Calculated properties

## lone O adatom on the bare (010) face of NiSi (space group No. 62 in the Pnma setting, b shortest)
r²SCAN+rVV10 results
remark: probably depends on the cell's size; the thin slab distorts; the surface is metastable, as it has a lower form
shortest adatom–Si bond length at the global-minimum site: 1.70 Å
adatom z coordinate at its ground-state site, with the clean surface's topmost atom at z = 0: 1.04 Å
Bader partial charge at the energetically preferred site: -1.63 e
adatom local spin magnetic moment, magnitude, by Hirshfeld analysis at the energetically most favorable site: 0.00 μ_B